DFT results

According to optB86b-vdW, Magnéli phase W₁₀O₂₉ has a spin moment of tungsten of 0.00 μB.
At the rev-vdW-DF2 level, monoclinic WO₂ shows a spin moment of tungsten of 0.00 μB.
According to r2SCAN+D3, WCl4 (space group C2/m) has a spin moment of tungsten of 0.00 μB.